Simulation summary

Crystal; Case; Method; Remark; Result
the aqueous cleavage of the Si-O bond of Si(OH)3-OSi(OH)3 (a cluster model of SiO2) by water; 3 further explicit waters, in pure water, associative path; ωB97M-V/SMD//B3LYP-D4; this method missed its lab check; "E_el(reactant complex) − E_el(separated reactants) -64.4 kJ/mol; electronic energy of the first transition structure (Si–O formation accompanied by 2 H transfers) measured from the reactants at infinite separation 16.8 kJ/mol; electronic energy of INT (adduct) relative to infinitely separated reactants 13.8 kJ/mol; E_elec(TS2, Si–O breaking and H transfer) − E_elec(separated reactants) 15.1 kJ/mol; product complex (PC) electronic energy relative to infinitely separated reactants -45.3 kJ/mol"
Si–O bond cleavage in the low-k organosilicate cluster model Si(CH3)(OH)2–OSiH3 by HF with HCl in aqueous solution; associative mechanism, 3 additional explicit waters, preformed etchant complex at 1 mol/L; ωB97M-V/SMD//B3LYP-D4; this method missed its lab check; "E_el(reactant complex) − E_el(separated reactants) -45.5 kJ/mol; electronic energy of the first transition structure (Si–F formation accompanied by 2 H transfers) measured from the reactants at infinite separation -5.3 kJ/mol; electronic energy of adduct IM1 with respect to the separated reactants -51.6 kJ/mol; TS2 electronic energy (H transfer, vs. free reactants) -6.8 kJ/mol; E_el(INT2, adduct) − E_el(separated reactants) -23.0 kJ/mol; TS3 electronic energy referenced to the free reactants (Si-O bond-breaking and H-transfer step) -16.0 kJ/mol"
aqueous cleavage of the Si-O bond of SiF3-OSi(CH3)3 (a cluster model of a silylated oxide or low-k film) by water (helped by H3PO4); explicit solvation by 3 further H2O, 1 mol dm⁻³ etchant, by an associative mechanism; ωB97M-V/SMD//B3LYP-D4; this method missed its lab check; "E_el(reactant complex) − E_el(separated reactants) -35.2 kJ/mol; electronic energy of the first transition state (Si-O bond formation) relative to the separated reactants -24.9 kJ/mol; electronic energy of adduct IM1 with respect to the separated reactants -38.9 kJ/mol; TS2 electronic energy (H transfer, vs. free reactants) -31.2 kJ/mol; E_el(INT2, adduct) − E_el(separated reactants) -34.9 kJ/mol; electronic energy of the hydrogen-transfer transition state (TS3) referenced to the infinitely separated reactants -20.6 kJ/mol"
Si–N bond rupture upon HF attack on the silicon nitride model compound Si(OH)3-NH2 in aqueous media; explicit solvation by 3 further H2O, 1 mol dm⁻³ etchant, by an associative mechanism; ωB97M-V/SMD//B3LYP-D4; this method missed its lab check; "E_el(reactant complex) − E_el(separated reactants) -64.5 kJ/mol; electronic energy of the first transition state (Si-F bond formation) relative to the separated reactants -60.4 kJ/mol; electronic energy of INT (adduct) relative to infinitely separated reactants -118.4 kJ/mol; relative electronic energy of TS2 (Si-N scission, separated reactants as zero) -89.1 kJ/mol; product complex (PC) electronic energy relative to infinitely separated reactants -111.9 kJ/mol"
F⁻-induced Si–O bond scission in Si(CH3)(OH)2–OSi(OH)3 (low-k SiCOH cluster model) in aqueous solution; explicit solvation by 3 further H2O, 1 mol dm⁻³ etchant, by an associative mechanism; ωB97M-V/SMD//B3LYP-D4; this method missed its lab check; "E_el(reactant complex) − E_el(separated reactants) -84.6 kJ/mol; electronic energy of the first transition state (Si-F bond formation) relative to the separated reactants -40.9 kJ/mol; electronic energy of INT (adduct) relative to infinitely separated reactants -55.5 kJ/mol; relative electronic energy of TS2 (Si-O scission, separated reactants as zero) -25.0 kJ/mol; product complex (PC) electronic energy relative to infinitely separated reactants -46.4 kJ/mol"
Si-O bond breaking by acid hydrolysis (H3O⁺, aqueous) in the Si(OH)2F-OSiH3 cluster model of SiO2; explicit solvation by 4 further H2O, 1 mol dm⁻³ etchant, by an associative mechanism; ωB97M-V/SMD//B3LYP-D4; "this method missed its lab check; probably too high, as the hydronium must stay beside the bond"; "E_el(reactant complex) − E_el(separated reactants) -45.1 kJ/mol; electronic energy of the first transition state (Si-O bond formation) relative to the separated reactants -16.4 kJ/mol; electronic energy of adduct IM1 with respect to the separated reactants -30.0 kJ/mol; TS2 electronic energy (H transfer, vs. free reactants) -2.5 kJ/mol; E_el(INT2, adduct) − E_el(separated reactants) -2.1 kJ/mol; electronic energy of the hydrogen-transfer transition state (TS3) referenced to the infinitely separated reactants -4.9 kJ/mol"
peracetic acid oxidation of the Si-H bond of Si(OH)3-H in water; multistep oxidation in 1 M etchant with 3 extra explicit solvent waters; ωB97M-V/SMD//B3LYP-D4; this method missed its lab check; "E_el(reactant complex) − E_el(separated reactants) -51.5 kJ/mol; electronic energy of TS1 (Si–O bond formation and H transfer) relative to the separated reactants 10.6 kJ/mol; electronic energy of adduct IM1 with respect to the separated reactants -3.0 kJ/mol; relative electronic energy of TS2 (2 H transfers, separated reactants as zero) 3.1 kJ/mol; E_el(INT2, adduct) − E_el(separated reactants) -16.5 kJ/mol; product complex (PC) electronic energy relative to infinitely separated reactants -504.0 kJ/mol"
Si–O bond-breaking reaction of HF with the aluminum silicate cluster Si(OH)3-OAl(OH)2(H2O) in water; explicit solvation by 3 further H2O, 1 mol dm⁻³ etchant, by an associative mechanism; ωB97M-V/SMD//B3LYP-D4; "this method missed its lab check; includes the metal's uptake of water; the metal may hold too few waters; forms with a further bridge, which can be much lower, were left out"; "E_el(reactant complex) − E_el(separated reactants) -71.4 kJ/mol; electronic energy of the first transition structure (Si–F formation accompanied by 2 H transfers) measured from the reactants at infinite separation -35.6 kJ/mol; electronic energy of adduct IM1 with respect to the separated reactants -49.7 kJ/mol; relative electronic energy of TS2 (2 H transfers, separated reactants as zero) -43.2 kJ/mol; E_el(INT2, adduct) − E_el(separated reactants) -70.4 kJ/mol; electronic energy of the hydrogen-transfer transition state (TS3) referenced to the infinitely separated reactants -41.6 kJ/mol"
the aqueous cleavage of the Si-O bond of Si(OH)3-OB(OH)3⁻ (a cluster model of borosilicate glass) by HF; 3 further explicit waters, etchant at 1 mol/L, associative path; ωB97M-V/SMD//B3LYP-D4; this method missed its lab check; "E_el(reactant complex) − E_el(separated reactants) -72.5 kJ/mol; electronic energy of TS1 (Si–F bond formation and H transfer) relative to the separated reactants -7.2 kJ/mol; electronic energy of INT (adduct) relative to infinitely separated reactants -66.1 kJ/mol; relative electronic energy of TS2 (Si-O scission, separated reactants as zero) -57.5 kJ/mol; product complex (PC) electronic energy relative to infinitely separated reactants -69.5 kJ/mol"
aqueous cleavage of the Ge-Si bond of Ge(OSiH3)2(SiH3)-SiH3 (a cluster model of SiGe under its native oxide) by HF; explicit solvation by 3 further H2O, 1 mol dm⁻³ etchant, by an associative mechanism; ωB97M-V/SMD//B3LYP-D4; this method missed its lab check; "E_el(reactant complex) − E_el(separated reactants) -28.6 kJ/mol; electronic energy of the first transition structure (Ge–F formation accompanied by 2 H transfers) measured from the reactants at infinite separation -11.8 kJ/mol; electronic energy of INT (adduct) relative to infinitely separated reactants -16.4 kJ/mol; E_elec(TS2, Ge–Si breaking and H transfer) − E_elec(separated reactants) 99.1 kJ/mol; product complex (PC) electronic energy relative to infinitely separated reactants -58.9 kJ/mol"
H2O2-induced Hf–N bond breaking without O–O dissociation at an oxidized hafnium nitride surface in water (cluster model: Hf(OH)3-NHHf(OH)3); 3 additional explicit water molecules, 1 M etchant, pathway in which the metal first binds the incoming group; ωB97M-V/SMD//B3LYP-D4; "this method missed its lab check; includes the metal's uptake of water; the metal may hold too few waters; forms with a further bridge, which can be much lower, were left out"; "E_el(reactant complex) − E_el(separated reactants) -238.0 kJ/mol; electronic energy of TS1 (Hf–O bond formation and H transfer) relative to the separated reactants -177.8 kJ/mol; relative electronic energy of IM1 with the bond uncleaved and a new non-water group on the metal center (separated reactants as zero) -253.0 kJ/mol; electronic energy of the second transition state relative to the separated reactants (Hf-O forms and H transfer) -247.4 kJ/mol; relative electronic energy of intermediate 2 with the bond uncleaved and a new ligand other than water at the metal center (separated reactants = 0) -249.6 kJ/mol; product complex (PC) electronic energy relative to infinitely separated reactants -302.7 kJ/mol"
aqueous cleavage of the Sn-O bond of Sn(OH)3-OIn(OH)2(H2O) (a cluster model of an oxide of In, Ga, Zn or Sn, such as IGZO or ITO) by H2O2 (keeping its O-O bond); 3 additional explicit water molecules, 1 M etchant, pathway in which the metal first binds the incoming group; ωB97M-V/SMD//B3LYP-D4; "this method missed its lab check; includes the metal's uptake of water; the metal may hold too few waters; forms with a further bridge, which can be much lower, were left out"; "E_el(reactant complex) − E_el(separated reactants) -143.8 kJ/mol; electronic energy of the first transition state (Sn-O bond formation) relative to the separated reactants -144.3 kJ/mol; relative electronic energy of IM1 with the bond uncleaved and a new non-water group on the metal center (separated reactants as zero) -162.0 kJ/mol; TS2 electronic energy (H transfer, vs. free reactants) -160.1 kJ/mol; relative electronic energy of intermediate 2 with the bond uncleaved and a new ligand other than water at the metal center (separated reactants = 0) -165.3 kJ/mol; electronic energy of the third transition state (Sn–O bond breaking) with respect to the separated reactants -128.5 kJ/mol"